DFT results

According to DFT-r2SCAN, Tc<sub>i</sub> in Si (M<sub>tot</sub> = 1 μ_B at q = 0, M<sub>tot</sub> = 2 μ_B at q = -1) (remark: such values missed their lab check) has a 0 K emission peak width (FWHM) for capture of a CBM electron by the 0 charge state of 0.05 eV and a PL FWHM (0 K, hole capture, initial charge -1) of 0.05 eV.
At the CCSD(T)//PBE0-D3(BJ) level, the gas-phase reaction GaH2(OtBu) → GaH(OtBu) + H (remark: not checked against measurements) shows a bond dissociation enthalpy (BDE) at 298 K of 335.3 kJ mol⁻¹.
At the transition-state theory on r2SCAN+rVV10 level, tricarbonyl(trimethylenemethane)ruthenium adsorbed on a full inhibitor layer of acetic acid (bound by AcOH → C2H3O2* + H*; 3.2 per nm²) on bare C54 TiSi<sub>2</sub>(001) surface (slab cell with a surface area of 1.57 nm²) (remark: not checked against measurements; the slab has a lower form; with estimated vibrations) shows a lg(k<sub>des</sub>/s⁻¹), molecular desorption, T = 150 °C of 11.8.
According to r2SCAN-D4//ωB97X-D3(BJ), the gas-phase dissociative electron attachment e⁻ + GaClBr → GaCl⁻ + Br (remark: not checked against measurements) has a thermochemical threshold at 0 K of 1.42 eV.
At the detailed balance with unit sticking on RPBE//rev-vdW-DF2 level, SiO on Si-terminated RhSi(011) in the MnP structure, indexed with b < a < c (remark: the same calculation in rev-vdW-DF2 missed its lab check on binding energies) shows a base-10 logarithm of the desorption rate constant in s⁻¹ at 200 °C of -8.3, a base-10 logarithm of the desorption rate constant in s⁻¹ at 300 °C of -4.0 and a base-10 logarithm of the desorption rate constant in s⁻¹ at 400 °C of -1.0.
At the DFT-r2SCAN level, Be-substituted polar orthorhombic HfO<sub>2</sub> with Be on 6.25% of cation sites and 3.12% of the O sites vacant to compensate it (zero pressure, single Hf<sub>30</sub>Be<sub>2</sub>O<sub>62</sub> SQS realization, uniform (no nucleation or domain walls) switching via Pbcm with through-plane O displacement past the cations) (remark: not checked against measurements) shows a ferroelectric switching barrier of 171.7 meV per formula unit, an energy of the switched state referenced to the as-built state, dopants staying on the same sites of 32.1 meV per formula unit and a half of the polarisation reversal 2P_s along the c-axis of 71.2 μC/cm2.
According to DFT-HSE06, interstitial H in amorphous InGaZnO4 (cooled at 270 K/ps) (168-atom sample no. 6) (remark: a learned potential made the glass; the activation energy is too high, to judge by measurements) has a long-range migration enthalpy E<sub>m</sub> from the ground-state site, q = +1 of 1.36 eV.
According to transition-state theory on CCSD(T)//PBE0-D3(BJ), the gas-phase reaction HfCl4 + H2O → HfCl3(OH) + HCl (remark: not checked against measurements; the barrier from the reactants' complex may be much higher) has a log10 of the pseudo-first-order rate coefficient (s⁻¹) at 200 °C under 100 Pa of the co-reactant of 1.5, a log10 of the pseudo-first-order rate coefficient (s⁻¹) at 300 °C under 100 Pa of the co-reactant of 1.9 and a log10 of the pseudo-first-order rate coefficient (s⁻¹) at 400 °C under 100 Pa of the co-reactant of 2.1.
According to DFT-r2SCAN, polar orthorhombic (Pca21) HfO<sub>2</sub> ((011) film, ε<sub>biax</sub> = -1%, homogeneous ferroelectric switching, oxygen-crossing path, Pbcm intermediate structure) (remark: the same calculation in r2SCAN+rVV10 missed its lab check; real films switch at far lower fields) has an intrinsic coercive field for forward switching, from the steepest slope of the energy path of 18.8 MV/cm and an intrinsic coercive field for backward switching, from the steepest slope of the energy path of 18.8 MV/cm.
According to CCSD(T)//ωB97X-D3(BJ), the gas-phase dissociation GeBr2I → GeBrI + Br (remark: not checked against measurements) has a BDE at 0 K of 1.52 eV.
According to transition-state theory on ωB97M-V//r2SCAN+rVV10, the reaction O-H* + HfCpCl3 → O-Hf(C5H5)Cl2* + HCl (HfCpCl3 = trichloro(cyclopentadienyl)hafnium) on a-SiO<sub>2</sub> with a surface OH coverage of 4.1 per nm² (1.45 nm² surface unit cell, gas-phase pressure of 10 Pa) (remark: not checked against measurements; one patch of a glass that a learned potential made; the slab has a lower form) has an Arrhenius desorption energy E<sub>des</sub> of the gaseous product, T = 250 °C of 0.25 eV and a log10[k<sub>des</sub>(product) (s⁻¹)] at 250 °C of 12.0.
According to PBEsol on r2SCAN+rVV10 geometries, the O vacancy paired with Y replacing Hf at a head-to-tail 90° domain wall parallel to (011) in the ferroelectric o-phase (Pca21) of HfO<sub>2</sub> (a twin that exchanges b and c, by the operation (a,c,b), charge +1, defect at (0.5, 0, 0.5) and (0.25, -0.25, 0.75) of the non-polar parent's cell, 3-fold O site, one defect per 74 Å² of wall) (remark: not checked against measurements; the periodic cell distorts the wall's potential step; uncorrected for its images' field, which can attract the wall) has an unsigned energy difference of the defect between the two domains of 0.097 eV.
According to DFT-r2SCAN, c-Ge (Fd-3m) at a substitutional Te doping level of 8.1×10²⁰ cm⁻³ (atomic fraction 1.85%) (neutral dopants on a regular lattice, r2SCAN cell of the dopant-free crystal, SOC off, L valley used for the CBM) (remark: the same calculation in HSE06 missed its lab check; the band edge that is followed isn't the host's outermost in this method) has a calculated dopant-induced band-gap change ΔE<sub>g</sub> between host-derived band edges of -0.052 eV.
At the DFT-HSE06 level, a single Co atom adsorbed on a suspended 2H-WSe<sub>2</sub> monolayer (remark: such values missed their lab check) shows a trap level E<sub>t</sub> − E<sub>v</sub> (0/+) of 1.22 eV, a donor ionization energy (0/+) of 0.86 eV and an ε(+1/0) − E<sub>vac</sub> of -4.26 eV.
According to DFT-HSE06, an adatom of Ti on free-standing monolayer 2H-MoTe2 (remark: the same atoms are lower as another defect; not checked against measurements) has a ΔH<sub>f</sub> for q = 0 with hcp Ti as the reservoir of 2.70 eV.
At the ωB97M-V//ωB97X-D3(BJ) level, gaseous Cu(CH3CH(CH2)NC(CH3)NCH(CH3)CH3) shows a ground-state spin multiplicity of 2.